Simulation summary

We ran r2SCAN+U on KNiPuBr6 [P-31c] and found that its band centre from the valence band top (filled shells, Pu 5f) is -0.60 eV, its electrons per atom (filled shells, Br 4p) is 5.4 and its band centre from the valence band top (filled shells, Br 4p) is -2.08 eV.
We ran HSE06 on CsNa2WBr8 [P-1] and found that its sizes of the largest moments within atomic spheres (W) is 0.67 μB.